Computed values

r²SCAN with semicore states run on low-density amorphous structure of InGaZnO₄ at 4.75 grams per cubic centimetre, O atom (bonded to 1 In, 1 Ga and 2 Zn at 1.84 to 2.21 Å), quenched structure 7, no defects (remark: such values missed their lab check; a learned potential made the glass) finished: nuclear quadrupole coupling constant C_Q of ¹⁷O = -3.07 MHz